Simulation summary

formula	case	theory	remark	result
D513 Cu2Al3(11-20) with one adsorbed Cl atom per cell	surface cell area 142 Å²	LAK + Boltzmann transport	the same calculation in r2SCAN missed its lab check on pure metals; a wider cell would probably scatter more	1 - p (0 for a specular surface) 0.430; excess resistivity × film thickness per surface, thick-film limit, mean over current directions 12.22 μΩ cm nm; surface-scattering contribution to the resistivity–thickness product per surface, thick-film limit, current along [0001] 15.89 μΩ cm nm; surface-scattering contribution to the resistivity–thickness product per surface, thick-film limit, current along [11̄00] 8.49 μΩ cm nm; defect cross-section for diffuse scattering 15.1 Å²; added resistivity × thickness versus the clean surface, scaled to one defect per nm² 4.29 μΩ cm nm
Al-adsorbed fcc Ir(111), 1 Al atom per simulation cell	surface cell area 102 Å²	PBEsol + Boltzmann transport	the same calculation in r2SCAN missed its lab check	1 - p (0 for a specular surface) 0.685; resistivity increase due to surface scattering times film thickness, per surface, for thick films 4.03 μΩ cm nm; defect cross-section for diffuse scattering 15.3 Å²; added resistivity × thickness versus the clean surface, scaled to one defect per nm² 0.90 μΩ cm nm